First-principles data

Task: estimate the DFT-PBEsol result for the band of the antisymmetric deformation of CH3 bonded to Si (6 modes per cell) at the reacting site before the step O-SiMe3* + SiH(NMe2)3 → O-SiH(NMe2)2* + SiMe3(NMe2) (earlier: SiMe3(NMe2) binds at O-H and loses NMe2 as HNMe2) on OH-terminated α-cristobalite SiO2(101) with 4.9 single Si-OH groups per nm² (cell area 1.6 nm²) (remark: not checked against measurements; rough, from few k-points).
Answer: in-plane infrared intensity Ix + Iy per cell 6.0 km/mol

Q: What does r2SCAN+rVV10 give for the reaction Sr-O + H2 → Sr-H + H-O of one molecule with one Sr-O bond in amorphous SrTiO3 (at one 2.54 Å bond picked for a low transition state, with the attacked Sr bonded to 7 O, and the leaving O to 1 Ti and 3 Sr at angles of 100°, 104° and 146° to the bond) (remark: this method missed its lab check on reaction energies; a learned potential made the glass; other bonds change too; the search is unsure in glasses with a metal; reducing the cations instead may be far more favourable; the attacked bond doesn't fully break)?
A: The ΔG of reaction at 25 °C, 1 bar per gas is 0.68 eV, the ΔG of reaction at 400 °C, 1 bar per gas is 1.17 eV and the ΔG of reaction at 900 °C, 1 bar per gas is 1.82 eV.

Task: estimate the DFT-HSE06 result for an O vacancy with added H near the interface of SiO2 on Si(001) (0.5 Å into the amorphous SiO2 from interface 1) (remark: one site in one model).
Answer: net spin magnetic moment in charge state 0 1 μB, distance from the H atom to its nearest bonded neighbor, Si, in the 0 charge state 1.470 Å, intrinsic atomic orbital charge, H atom, q = 0 -0.15 e and largest local magnetic moment by Hirshfeld analysis, on Si, charge state 0 0.46 μB

Task: estimate the DFT-r2SCAN result for an O atom (bonded to 1 In and 2 Ga at 1.82 to 2.28 Å) in amorphous phase of In-Ga-Zn-O with 1:2:1 cation stoichiometry (melt-quench model no. 6, without defects) (remark: such values missed their lab check; a learned potential made the glass).
Answer: ¹⁷O quadrupole coupling constant (C_Q) 4.33 MHz and EFG asymmetry parameter η 0.72

Task: estimate the DFT-HSE06 result for O vacancy with added F near the amorphous HfO2/amorphous InGaZn4O7 interface (0.2 Å deep in a-HfO2, measured from interface 1) (remark: one site in one model; the defect moves or rebonds away from this site; a lower structure may be missing; its depth differs with its charge; not checked against measurements).
Answer: Eb (positive if bound) vs. interstitial F 4.1 Å into amorphous HfO2, EF at the valence band maximum of amorphous InGaZn4O7 0.05 eV, binding energy relative to interstitial F 4.1 Å into amorphous HfO2, bound positive, midgap Fermi level of amorphous InGaZn4O7 0.05 eV and F binding energy relative to interstitial F 4.1 Å into a-HfO2, positive if bound, EF at the CBM of a-InGaZn4O7 0.05 eV

Task: estimate the rev-vdW-DF2 result for NH3 on S's site in free-standing monolayer 2H-WS2 (remark: the same atoms are lower as another defect; a lower bound, as the guest's own compounds aren't counted; not checked against measurements).
Answer: neutral formation energy, W-rich, with N from N2 gas and H from H2 gas 0.83 eV and neutral formation energy, S-rich, with N from N2 gas and H from H2 gas 2.08 eV

Q: What does transition-state theory on PBEsol give for a single W adatom on the Al(111) surface whose outermost layer is one-quarter Mg (remark: not checked against measurements; the adatom is metastable, as it's lower once it enters or rearranges the surface; functionals disagree on its spin; the added element's arrangement is assumed; the prefactor is assumed, and may be tenfold off)?
A: The exchange rate per path with a surface atom at 25 °C is 1.7e+09 s⁻¹, the exchange rate per path with a surface atom at 100 °C is 1.1e+10 s⁻¹, the exchange rate per path with a surface atom at 250 °C is 1e+11 s⁻¹ and the exchange rate per path with a surface atom at 400 °C is 3.7e+11 s⁻¹.

Task: estimate the r2SCAN+rVV10//rev-vdW-DF2 result for HCOO adsorbed on the Rh(111) surface with 1.3 preadsorbed acetylacetonate ligands per nm² (1.57 nm² cell, acac: acetylacetonate) (remark: the same calculation in rev-vdW-DF2 missed its lab check on clean surfaces; the slab's lower magnetic state isn't used).
Answer: E_form (ref. H2O(g), CH4(g), H2(g)) 1.02 eV

Task: estimate the DFT-HSE06 result for an N-for-Si substitution at a Si dangling bond with three C back-bonds near the SiO2/4H-SiC(11-20) interface (site 0.8 Å into 4H-SiC from slab interface 2) (remark: one site in one model; one charge is only metastable; this method missed its lab check).
Answer: (+2/+1) charge transition level above the VBM of 4H-SiC -0.11 eV, (0/-1) charge transition level above the VBM of 4H-SiC 3.38 eV, (0/-2) charge transition level above the VBM of 4H-SiC 3.31 eV and (-1/-2) charge transition level above the VBM of 4H-SiC 3.25 eV

Q: What does LAK on r2SCAN geometries give for an In atom (bonded to 5 O; 3.44 Å from the defect) at interstitial H (charge +1; as a hydroxyl; nearest metals Zn at 2.6 Å, In at 2.6 Å, Ga at 2.6 Å, In at 2.7 Å and Zn at 2.8 Å) in glassy InGaZnO4 (remark: such values missed their lab check, which had only other elements; a learned potential made the glass; includes a lasting rearrangement of the glass)?
A: The QCC C_Q for In-115 is -171 MHz.

Task: estimate the rev-vdW-DF2 result for SiI2(ads) → SiI(ads) + I(ads) on HfSi(210) (Si termination, b < c < a setting) (remark: not checked against measurements).
Answer: reaction energy with each species adsorbed separately -0.08 eV

Q: What does HISS give for hydrogen interstitial (H_i) in a-In-Sn-Zn-O with In:Sn:Zn = 3:1:2 (remark: a learned potential made the glass; leaves out levels buried in the valence band)?
A: The SD over sites of the filled KS level of H, q = -1 is 0.18 eV.

Task: estimate the DFT-HSE06 result for the (Ge_Zr–Mg_Zr) defect complex in monoclinic ZrO2 in No. 14 (charge -1, spin 1/2, about C1 symmetry, nucleus: Zr with 7 O at 2.05 to 2.31 Å, 3.64 Å from the atom with the most spin) (remark: this charge is never the stable one).
Answer: ⁹¹Zr quadrupole coupling constant CQ -30.5 MHz, EFG asymmetry parameter η 0.45, net unpaired spin inside the atomic Voronoi polyhedron 0.000 electrons, PAW-sphere s spin population of the atom -0.001 electrons and Nd↑ − Nd↓ in the atom's PAW sphere -0.001 electrons

Task: estimate the LAK ΔSCF on r2SCAN geometries result for a Zn atom (neighbours O at 1.86, 1.91 and 1.94 Å; nearest metal Zn at 2.76 Å; 2.15 Å from the defect) at an O vacancy (charge +2; the missing O was bonded to 3 Zn; nearest metals Zn at 2.1 Å, Zn at 2.7 Å, Zn at 2.7 Å, Ga at 3.2 Å and Zn at 3.3 Å) in amorphous oxide of Ga and Zn in the atomic ratio 1:2 (remark: not checked against measurements; a learned potential made the glass; includes a lasting rearrangement of the glass; without the cell's charged background, about 0.2 eV higher per unit of positive charge).
Answer: Zn 2p BE shift vs. mean Zn BE of the defect-free film 0.64 eV

Task: estimate the DFT-PBEsol result for tetragonal P42/nmc Hf0.5Zr0.5O2 with Ce substituting 12.5% of the cations (lattice-matched to the polar phase's (001) plane under -2% biaxial strain, own minimum-energy orientation, cation disorder from a single Hf14Zr14Ce4O64 SQS) (remark: the same calculation in r2SCAN+rVV10 missed its lab check).
Answer: total energy difference with respect to the Pca2_1 ferroelectric film 10.6 meV per formula unit

Q: What does LAK on r2SCAN geometries give for a Zn atom (bonded to 4 O; 3.52 Å from the defect) at an O vacancy with one H 4.6 Å away (charge -1; as H on metal; the missing O was bonded to 3 In and 1 Zn; the metals nearest to the vacant site are In at 1.7 Å, In at 2.3 Å, In at 2.5 Å, In at 2.5 Å and Zn at 3.5 Å) in amorphous oxide of In and Zn in the atomic ratio 1:1 (remark: such values missed their lab check; a learned potential made the glass; it may ionize in a larger cell; metals trap two of the electrons, and in HSE06 such forms are almost never as stable as charge +1)?
A: The ⁶⁷Zn quadrupole coupling C_Q (eQV_zz/h) is 25.1 MHz.

Task: estimate the rev-vdW-DF2//r2SCAN+rVV10 result for the etch step *Ni + *Br → NiBr(g) (the Ni is an adatom, and takes Br from the terrace) on NiAl(110) with 1.1 Br per nm² on its terrace (0.92 nm² cell) (remark: not checked against measurements; another form of the site takes a further ligand with no barrier; its electronic state is in doubt; the open-shell product is less sure).
Answer: Ea,overall (largest rise from any state to a later one, incl. desorption) 3.62 eV

Task: estimate the B2GP-PLYP-D3(BJ)//ωB97X-D3(BJ) result for gaseous Zr(NMe2)3(O2CH) (name: tris(dimethylamido)(formato)zirconium) (remark: not checked against measurements).
Answer: ionisation energy (vertical) 7.74 eV and first adiabatic ionization energy 6.85 eV

Q: What does DFT-r2SCAN give for Al on La's site next to interstitial H in hexagonal La2O3 in P-3m1 (charge +1)?
A: The Bader charge on a single O atom at 3.5 Å from the defect centre is -1.41 e, the mean QTAIM charge q(La) of 2 atoms 3.6 Å from the centre of the defect is 2.11 e, the mean QTAIM charge q(O) of 2 atoms 3.7 Å from the centre of the defect is -1.36 e, the mean QTAIM charge q(La) of 2 atoms 3.8 Å from the centre of the defect is 2.09 e, the Bader charge on a single La atom at 3.9 Å from the defect centre is 2.11 e and the Bader charge on a single La atom at 4.5 Å from the defect centre is 2.09 e.

Q: What does DFT (LDA) give for wurtzite-structure AlN containing 8.33 at.% magnesium and 8.33 at.% zirconium relative to total cations ((0001) film, -2% biaxial strain, Al40Mg4Zr4N48 SQS cell, homogeneous polarization switching via the h-BN-like structure) (remark: the same calculation in r2SCAN+rVV10 missed its lab check; real films switch at far lower fields)?
A: The forward-switching intrinsic Ec, from the steepest gradient of the energy–polarization path is 36.4 MV/cm and the intrinsic coercive field from max. dE/dP along the path, backward switching is 35.9 MV/cm.

Task: estimate the PBE0-D3(BJ)/SMD//B3LYP-D4 result for the reaction of SiHF(SiH3)2 with HOCl in water to give HCl and SiHF(SiH3)(OSiH3) (1 M undissociated species in pure water, implicit solvent only) (remark: checked against only a few measurements).
Answer: Gibbs free energy of reaction at 25 °C -417.3 kJ/mol

Task: estimate the optB86b-vdW result for a bilayer of GaSe-type Ga2SSe (Se-Ga-Ga-S from the bottom) on PtSe2 in AbC CaaC stacking (stacking order: bottom → top, anions: uppercase, in-plane lattices: strained to match) (remark: not checked against measurements; sensitive to the choice of valence shells).
Answer: energy relative to AbC AbbA stacking 76.59 meV per unit cell and interlayer spacing d (between the facing atomic planes) 3.766 Å

Task: estimate the transition-state theory on HSE06-D3(BJ)//r2SCAN+rVV10 with a ωB97M-V cluster correction result for the reaction N-H* + Zr(OMe)4 → N-Zr(OMe)3* + MeOH (first ligand exchange) on (0001) face of β-Si3N4 bearing 6.0 NH2 and 6.0 NH per 100 Å² (1.50 nm² supercell) (remark: r2SCAN+rVV10 missed its lab check on barriers; the products lie above the transition state).
Answer: base-10 log of the elementary-step rate constant, in s⁻¹, from the adsorbed initial state at 100 °C 2.0, base-10 log of the elementary-step rate constant, in s⁻¹, from the adsorbed initial state at 200 °C 4.1, base-10 log of the elementary-step rate constant, in s⁻¹, from the adsorbed initial state at 300 °C 5.5 and base-10 log of the elementary-step rate constant, in s⁻¹, from the adsorbed initial state at 400 °C 6.5

Task: estimate the HSE06 on r2SCAN geometries result for an In atom (bonded to 5 O; 3.34 Å from the defect) at interstitial H (charge -1; as H on metal; nearest metals Ga at 1.7 Å, In at 2.2 Å, In at 2.8 Å, Ga at 2.9 Å and Ga at 3.1 Å) in amorphous In-Ga oxide (In:Ga = 2:1) (remark: such values missed their lab check, which had only other elements; a learned potential made the glass; the structure isn't a minimum in HSE06; usually not the lowest form at this charge).
Answer: QCC C_Q for In-115 194 MHz